rutile-type ruthenium dioxide, (110)-plane biaxial strain: -1.5% by MS1 -> average DOS within approximately ±0.2 eV of the Fermi level 0.442 states/eV per atom, strain energy per atom 11.03 meV per atom, average in-plane stress (tensile positive) -10.83 GPa
Pd2LaBaP2 (P-3m1), at 6 GPa by r2SCAN -> average DOS within approximately ±0.2 eV of the Fermi level 0.245 states/eV per atom
ScFe2MoN (P4/mmm) by PBEsol (remark: not the ground state) -> average DOS within approximately ±0.2 eV of the Fermi level 0.924 states/eV per atom, spin polarization around the Fermi energy -57.63 %, shear modulus (VRH average) 71.45 GPa, modulus of elasticity (Hill average) 191.0 GPa, elastic modulus C11 279.3 GPa, elastic modulus C12 145.1 GPa
Cr3Ir (Pm-3n) by optB88-vdW -> average DOS within approximately ±0.2 eV of the Fermi level 1.574 states/eV per atom
inverse Heusler CoFe2Si by PBEsol -> average DOS within approximately ±0.2 eV of the Fermi level 0.412 states/eV per atom, average band velocity magnitude at E_F 4.070 10⁵ m/s, spin polarization around the Fermi energy 47.20 %, maximum site-projected spin moment 2.622 μ_B
ScPdSn (F-43m), on the lattice of ScNiSn by r2SCAN+rVV10 -> average DOS within approximately ±0.2 eV of the Fermi level 0.811 states/eV per atom, average band velocity magnitude at E_F 3.835 10⁵ m/s, ħω_p (directional average) 4.625 eV, direction-averaged ρλ 10.72 10⁻¹⁶ Ω m²
SrSb3 (C2/m) by r2SCAN -> average DOS within approximately ±0.2 eV of the Fermi level 0.059 states/eV per atom
Zr2SSe2Te (P3m1) by r2SCAN+rVV10 -> average DOS within approximately ±0.2 eV of the Fermi level 0.143 states/eV per atom
V2GaC (P63/mmc), +3% biaxial strain in the (0001) plane, other dimensions held by PBEsol -> average DOS within approximately ±0.2 eV of the Fermi level 0.581 states/eV per atom, strain energy per atom 26.96 meV per atom, average in-plane stress (tensile positive) 11.67 GPa
Al2RuTi (P4/mmm) by OFR2 -> average DOS within approximately ±0.2 eV of the Fermi level 0.862 states/eV per atom, average band velocity magnitude at E_F 3.235 10⁵ m/s
Pd7V (I4/mmm), ε_[110] = -1%, uniaxial by optB88-vdW -> average DOS within approximately ±0.2 eV of the Fermi level 1.026 states/eV per atom
BiZr2Sb (R3m) by LDA -> average DOS within approximately ±0.2 eV of the Fermi level 0.325 states/eV per atom, average band velocity magnitude at E_F 2.970 10⁵ m/s